1. Ba₄GeSi [P4/mmm, #123]: DFT-r2SCAN ρ 4.21 g/cm^3, signed distance to the hull of all other phases (positive above) 34 meV atom⁻¹, atomisation energy per atom 3.29 eV per atom
2. CsSnTe₂ [P4/nmm, #129]: r2SCAN+rVV10 ρ 5.65 g/cm^3, signed distance to the hull of all other phases (positive above) 258 meV atom⁻¹, atomisation energy per atom 2.79 eV per atom, DOS at the Fermi level 0.59 per eV per atom
3. Mg₂Sn₅Te₈ [P3̄m1, #164]: DFT-r2SCAN net magnetization 0.00 Bohr magnetons per atom
4. Mn2Pd3Pb [P4/nmm], (001) surface: RPBE ΔE_H (RPBE) 0.32 eV
5. LiCaAlN₂ [P2₁/c, #14]: DFT-r2SCAN volume per atom 11.4 Å³ per atom
6. Rb₂TeBrClF₄ [P1̄, #2]: DFT-r2SCAN bulk modulus B 13 GPa
7. NaGdGe₃₈Se₈S₃₂ [P1, #1]: DFT-r2SCAN bulk modulus B 21 GPa
8. Al2GeO5 [Cc]: DFT-HSE06 calculated Eg (direct) 6.13 eV, calculated band-gap energy (incl. SOC) 6.13 eV, ρ 4.78 g/cm^3, signed distance to the hull of all other phases (positive above) 37 meV atom⁻¹
9. CuRu₂O₆ [P1̄, #2]: r2SCAN+U bulk modulus B 103 GPa
10. (111)-oriented Cs₂NaBiO₃ surface [P2₁3, #198]: DFT-r2SCAN (remark: may be polar) specific surface energy 0.32 J m-2
11. (001)-oriented KCu₂PaSe₄ surface [C2/m, #12]: DFT-r2SCAN specific surface energy 0.17 J m-2
12. Ni₆Al₂O₉ [R3̄, #148]: DFT-HSE06 largest site-resolved magnetic moment 1.67 μB, magnetization 0.00 T, energetic preference for ferromagnetism over the lowest-lying alternative ordering -58.1 meV per magnetic atom
13. Ca₂Y₂O₅ [P6₃mc, #186]: r2SCAN+rVV10 volume per atom 13.9 Å³ per atom
14. CaRh₃As₂ [C2/m, #12]: DFT-r2SCAN formation energy from the elements -0.81 eV per atom
15. AlIrCl₆ [Fdd2, #43]: DFT-HSE06 calculated energy gap 3.78 eV
16. K₁₅Sc₇Ir₈O₃₀ [C2/m, #12]: DFT-HSE06 formation energy from the elements -1.88 eV per atom